* InxGa1−xAs (x = 0.875)–InAs1−xPx (x = 0.3125) heterointerface grown on InAs(001): HSE06+SOC conduction band offset Ec(InAs0.6875P0.3125) − Ec(In0.875Ga0.125As) 0.147 eV, valence band offset Ev(In0.875Ga0.125As) − Ev(InAs0.6875P0.3125) 0.108 eV, calculated bandgap of In0.875Ga0.125As 0.256 eV, calculated bandgap of InAs0.6875P0.3125 0.511 eV